Calculated properties

Q: What does RPBE + harmonic transition-state theory on rescaled r2SCAN geometries and vibrations give for F interstitial migration in IrO2 (P4_2/mnm, no. 136) (in the fastest direction, along [001]) (remark: not checked against measurements; most of the impurity would be trapped at vacancies, so a measured diffusivity would be lower)?
A: The log10 of the diffusivity in m²/s (100 °C) is -10.1, the log10 of the diffusivity in m²/s (400 °C) is -8.4, the log10 of the diffusivity in m²/s (800 °C) is -7.5, the activation energy of diffusion (Arrhenius slope at 400 °C) is 0.29 eV and the log10 of the diffusion prefactor D0 in m²/s (400 °C) is -6.2.

Q: What does PBEsol on r2SCAN geometries give for V replacing Ta at a stacking fault with (0001) fault plane in TaSi2 (P6_222, no. 180) (with a shift of 1/6[2-1-10]) (remark: not checked against measurements)?
A: The segregation energy (on the site nearest the fault plane, negative if bound) is 0.168 eV and the segregation energy (on the lowest site near the fault, negative if bound) is 0.025 eV.

Q: What does RPBE//rev-vdW-DF2 give for the reaction CH3C(C)CCH2* → CH3C(C)CCH* + H* on Ru(0001) (remark: not checked against measurements)?
A: The reaction energy (each species adsorbed separately) is -0.26 eV.

Task: estimate the rev-vdW-DF2 result for BuSH adsorbed on Mo(110), with half a layer of O in threefold hollows (2×1) (coverage 0.89 per nm², reacted: split into C4H9S (on Mo) and H (on Mo), 1 S-H bond opened) (remark: not checked against measurements; other products may be lower).
Answer: reactive adsorption energy from the gas (negative if exothermic) -2.32 eV

Task: estimate the r²SCAN result for the Σ67 (337)[1-10] symmetric tilt grain boundary in rock-salt ZrN (remark: not checked against measurements; a lower structure may exist; may depend on the cell's size).
Answer: work of separation to the crystal's plain, relaxed faces 2.69 J/m²

Q: What does r²SCAN give for layered hexagonal (held flat) AlN with Ga on 66.7% of the cation sites (stress-free, one quasi-random Ga32Al16N48 cell) (remark: not checked against measurements)?
A: The energy relative to the wurtzite phase is 441.9 meV per formula unit.

Task: estimate the HISS result for Mo(i) in wurtzite GaN (P6_3mc, no. 186) (net spin 0 μB at charge +4 and 1 μB at charge +3, in a metastable form at charge +3) (remark: a lower electronic state was found; an unsure charge correction; from an extrapolated curve; such barriers missed their lab check, and real ones can be far lower).
Answer: classical capture barrier from the configuration-coordinate curves (electron capture at charge +4) 0.78 eV

Q: What does PBEsol give for the band of the bend of OH bonded to two Hf (mixed with the Hf-O stretch of OH bonded to two Hf; the 4th highest in wavenumber of 5 such; one mode per cell) at the reacting site after the step O-HfCl3* + H2O → O-HfCl2(OH)* + HCl (earlier: HfCl4 binds at O-H and loses Cl as HCl) on hydroxylated monoclinic HfO2(-111), with 2.3 terminal OH and 2.3 bridging OH per nm² (1.3 nm² cell) (remark: not checked against measurements; the product may have lower forms)?
A: The infrared intensity (per cell, field normal to the surface) is 7.3 km/mol.